1. CaSeO₃ in P2₁/c, Sb_Se, substitution level 1/8: HSE06 hybrid DFT lattice constant a 6.473 Å, lattice constant b 6.809 Å, lattice constant c 8.225 Å, mean distance from the doped site to its 3 nearest neighbours 1.890 Å, change in volume per atom 1.325 %
2. SrLaAuSTe₂ in Cmcm, Na_Sr, substitution level 1/6: r2SCAN+D3(BJ)-ATM (remark: doubtful: the cells may differ in a second way, such as a distortion that only some of them made, so their differences needn't come from the stated change) substitution energy 2.85 eV
3. ordered InP₀.₇₅As₀.₂₅, thin (112̄0)-oriented layer, approximately 10 Å thick, {110} in cubic notation, with nitrogen replacing the outermost arsenic: HSEsol electron affinity 4.10 eV
4. In4Ga2PAs5 in C2: r2SCAN meta-GGA lattice constant a 5.911 Å, lattice constant b 17.88 Å, lattice constant c 5.912 Å
5. GaAl₄P₂As₃ in Imm2, V_P⁰ (next to 4 Al), supercell size: 30 atoms, reference: pure elements: HSE06 hybrid DFT (remark: doubtful: it includes the strain energy of another functional's geometry) formation energy 4.69 eV
6. ZrTiGeSi₃(1 0 0) slab in C2, 4.3 Å thin film: WC computed band gap 0.00 eV
7. TiFeSi in Pnma: DFT (PBEsol) bulk modulus 197 GPa
8. ordered Si₀.₅Ge₀.₂₅Sn₀.₂₅ in P1, Ge_Si⁰ (next to 3 Ge and 1 Sn), periodic cell with 32 atoms: r2SCAN meta-GGA computed gap between filled and empty levels 0.042 eV
9. MgZnGa4O8 in R3m: evGW@r2SCAN computed widest gap near the Fermi level 5.146 eV, computed gap between filled and empty levels 5.146 eV; vs lab value: Zn0.5Mg0.5Ga2O4 (alloy, spinel, Fd-3m): optical gap 4.75 eV (single crystal, 298 K, direct, from α² extrapolation, optical absorption)
10. MgGe₂SnSe₄ in Cmmm: r2SCAN meta-GGA volume 23.2 Å³/atom
11. V₂Mo₂Si₇Ge in Cm: r2SCAN meta-GGA density 5.902 g/cm³, mean distance to the nearest neighbour 2.569 Å, lattice constant a 7.835 Å, lattice constant b 4.499 Å, lattice constant c 8.987 Å, β of the conventional cell 90.04 °
12. U₂PN₂ in P3̄m1: DFT-LDA net magnetic moment 0.22 μB/atom